Simulation summary

Task: estimate the harmonic transition-state theory on RPBE//rev-vdW-DF2 result for H loss from adsorbed AlH(CH3)2 to give Al(CH3)2* and H* on the Al/Ni termination of NiAl(110) after preadsorption of 7.5 CH3/nm² (0.94 nm² of surface per periodic cell) (remark: the layer rearranges into a higher form than its reference, and a lower one may exist; an adsorbed state may be short-lived; the layer rearranges into a lower form than its reference; the layer has a lower arrangement that the search missed; counts from the reactant's rearranged layer; the top may be too high, as its layer is in a higher form than the reactant's).
Answer: log10 of the reverse rate constant in s⁻¹ at 300 °C, per site at unit coverages 7.2

Task: estimate the harmonic transition-state theory on RPBE//rev-vdW-DF2 result for Rh(100): C2H6* → 2 CH3*.
Answer: log10 of the reverse rate constant in s⁻¹ at 300 °C, per site at unit coverages -0.4 and log10 of the reaction probability per gas-surface collision at 300 °C -21.1

Task: estimate the harmonic transition-state theory on RPBE//rev-vdW-DF2 result for the reaction Ir(MeCp)(chd)* + O* → Ir(cyclo[CH2CHCHCHCHCH])(MeCp)* + OH* on Ir(100) (chd: 1,3-cyclohexadiene) (remark: a bond is so stretched that an adsorbate may be little more than its pieces; an adsorbate's ring lies on the surface, and has nearly left its metal; DFT didn't follow the whole path).
Answer: log10 of the reverse rate constant in s⁻¹ at 300 °C, per site at unit coverages -1.1

Q: What does harmonic transition-state theory on optB88-vdW//rev-vdW-DF2 give for the elementary step Si2H6(ad) → SiH3SiH2(ad) + H(ad) on acac-modified Mo(110) (ligand density 2.3 nm⁻²) (1.75 nm² cell, acac: acetylacetonate) (remark: the same calculation in rev-vdW-DF2 missed its lab check on clean surfaces' barriers; an adsorbed state may be short-lived; the layer has a lower arrangement that the search missed; further bonds break past the saddle)?
A: The log10 of the reverse rate constant in s⁻¹ at 300 °C, per site at unit coverages is 3.5.

Q: What does harmonic transition-state theory on RPBE//rev-vdW-DF2 give for the elementary step HCOOH* → CHOH* + O* on EtCp-covered Ru(10-15) (1.8 EtCp nm⁻²) (1.69 nm² of surface per periodic cell)?
A: The log10 of the reverse rate constant in s⁻¹ at 300 °C, per site at unit coverages is -2.0.

Q: What does harmonic transition-state theory on RPBE//rev-vdW-DF2 give for scission of surface-bound CH2NC into surface-bound CH2 and CN on the Ni/Si termination of NiSi(111) (remark: the surface itself rearranges)?
A: The log10 of the reverse rate constant in s⁻¹ at 300 °C, per site at unit coverages is -1.3.

Q: What does harmonic transition-state theory on optB88-vdW//rev-vdW-DF2 give for OH* dissociation to H* + O* on Si-terminated tetragonal WSi2(112) at a preadsorbed O density of 14.5 nm⁻² (1.24 nm² of surface per periodic cell) (remark: the same calculation in rev-vdW-DF2 missed its lab check on clean surfaces' barriers; the surface itself rearranges; the layer rearranges into a lower form than its reference; the layer rearranges into a higher form than its reference, and a lower one may exist; the layer has a lower arrangement that the search missed; may include a further rebuilding of the surface)?
A: The log10 of the reverse rate constant in s⁻¹ at 300 °C, per site at unit coverages is -4.6.